Q: What does r2SCAN give for mercuric fluorosilicate [R-3, #148]?
A: The electric field gradient Vzz at Hg is -0.31 ×10²¹ V/m², the asymmetry parameter of the electric field gradient at Hg is 0.00, the size of the Hg NMR quadrupolar coupling CQ is 2.92 MHz, the frequency of the uppermost Hg NQR line is 1.46 MHz and the electric field gradient Vzz at Si is -0.075 ×10²¹ V/m².

Q: What does r2SCAN+rVV10 give for Fe2P-type palladium silicide (10-10)/cubic potassium oxide (110) (remark: this method failed a lab check: work of separation)?
A: The separation work is 1.17 J m-2.

Task: estimate the r2SCAN result for ScRu2SiC [Cmcm, #63].
Answer: E_hull 49 meV per atom

Task: estimate the r2SCAN result for Ca3Ir(CN)3 [P6_3/m, #176].
Answer: hole polaron effective mass 5.5 m_0

Q: What does HSE06 give for K3Ce3TiS8 [R-3m]?
A: The calculated direct band gap is 2.11 eV.

Task: estimate the r2SCAN+rVV10 with HSE06 band edges result for Fd-3m C(110) on F-43m BeSe(110) (remark: this method missed its lab check).
Answer: valence band offset (C relative to BeSe) 0.34 eV

Q: What does r2SCAN give for ScAu [Cmcm, #63]?
A: The electric field gradient Vzz at Au is 26.3 ×10²¹ V/m² and the asymmetry parameter of the electric field gradient at Au is 0.08.

Task: estimate the r2SCAN+SOC result for Ni3Cu [R-3m, #166].
Answer: MAE/V -0.76 MJ/m³ and magnetic anisotropy energy (MAE) -0.067 meV per magnetic atom

Q: What does r2SCAN+SOC give for BaFe(BO3)2 [P-1, #2]?
A: The Fe orbital magnetic moment (spin quantization axis along [0.83 1 0.49]) is 0.002 μ_B and the Fe orbital magnetic moment (spin quantization axis along [−0.70 −0.52 1]) is 0.016 μ_B.

Task: estimate the r2SCAN result for La8IrPd2 [C2/m].
Answer: electric field gradient Vzz at Ir -14.4 ×10²¹ V/m², asymmetry parameter of the electric field gradient at Ir 0.44, size of the Ir NMR quadrupolar coupling CQ 284 MHz and frequency of the uppermost Ir NQR line 146 MHz

Q: What does r2SCAN give for LiLa(CO3)2 [C2/c, #15] (600 K)?
A: The four-phonon percentage of the total scattering rate of heat-carrying phonons is 12 and the percentage contribution of tunneling to thermal conductivity is 27.

Task: estimate the r2SCAN result for Rb2CuBr3Cl [Immm].
Answer: average spin moment ms per Cu site including the moments it induces 0.96 μ_B

Task: estimate the r2SCAN result for SrAuScSe3 [P21/m].
Answer: size of the Au NMR quadrupolar coupling CQ 228 MHz and frequency of the uppermost Au NQR line 114 MHz

Q: What does HSE06 give for Cs2CaZn3F12 [R-3m, #166]?
A: The calculated band gap Eg is 0.14 eV.

Q: What does r2SCAN give for Sr6CaMg2 [C2/m]?
A: The DOS at the Fermi level is 1.01 per eV per atom and the bare Sommerfeld coefficient is 21.42 mJ/(mol K²).

Task: estimate the r2SCAN+SOC result for MgMnGa2O6 [R3].
Answer: Mn orbital magnetic moment (spin quantization axis along [−0.64 0.26 1]) -0.014 μ_B and Mn orbital magnetic moment (spin quantization axis along [0.05 1 −0.07]) -0.013 μ_B